Calculated properties

Crystal & Space group & Case & Method & Remark & Result & observed \\
\hline
4H-carborundum & - & +1% biaxial strain in the (10-10) plane & r2SCAN meta-GGA & - & lowest Γ-point phonon frequency excluding acoustic modes (imaginary reported as negative) 199.0 cm⁻¹; mean phonon thermal conductivity κ$_{ph}$ at a temperature of 300 K 349.6 W/mK; basal-plane (⊥ c) lattice thermal conductivity at T = 300 K 374.3 W/mK; κ$_L$ along the c axis at 300 K 300.2 W/mK; lattice thermal conductivity (κ$_{xx}$ + κ$_{yy}$ + κ$_{zz}$)/3 at 300 K with one isotope per element 390.5 W/mK & SiC (4H, P63mc): thermal conductivity 4.9 W/(cm K) (very high purity, lightly n-type); unstrained SiC (4H, P63mc): thermal conductivity 471 W/(m K) (single crystal, in the basal plane, 300 K, semi-insulating), thermal conductivity 345 W/(m K) (single crystal, along c, 300 K, semi-insulating) \\
ThNBr & P4/nmm & - & HSE06 hybrid DFT & doubtful: it relaxed to a cell whose proportions differ from the given one's by over 8% & lowest Γ-point phonon frequency excluding acoustic modes (imaginary reported as negative) 62.32 cm⁻¹ & - \\